DFT results

Formula & System & Method & Remark & Result \\
\hline
(101) surface of α-cristobalite SiO$_{2}$ with 4.9 Q³ silanols/nm² & band of the Si-O stretch of O bonded to Hf and Si (one mode per cell) at the reacting site after the step O-H* + Hf(NEtMe)4 → O-Hf(NEtMe)3* + HNEtMe, in-plane cell area of 1.6 nm² & rev-vdW-DF2 & such values missed their lab check in r2SCAN+rVV10; the product may have lower forms & harm. freq. 1030 1/cm \\
hydrogen-terminated silicon (100)-(2×1) with one hydrogen atom at each end of every dimer & band of the Si-H stretch of SiH bonded to three Si (8 modes per cell), in-plane cell area of 1.2 nm² & r²SCAN+rVV10 & - & harmonic vibrational frequency (intensity-weighted average) 2161 1/cm; anharmonic frequency (Morse estimate) 2080 1/cm; ν̃_harm with H replaced by ²H 1554 1/cm \\